Calculated properties

BaGe₃Pd(100) surface [I4mm, no. 107], 9.1 Å thick by TM => calculated energy gap 0.0 eV
Al₂InP₂Sb(100) surface [I4̄m2, no. 119], 8.2 Å thick by HSE06 hybrid DFT => calculated energy gap 1.4 eV